[HSE06 on r2SCAN geometries] amorphous InGaZnO4 of low density (5.24 g/cm³), Ga atom (bonded to 4 O at 1.77 to 1.94 Å), defect-free, quenched sample 7 (remark: such values missed their lab check; a learned potential made the glass): gallium-71 quadrupolar coupling C_Q = -29.1 MHz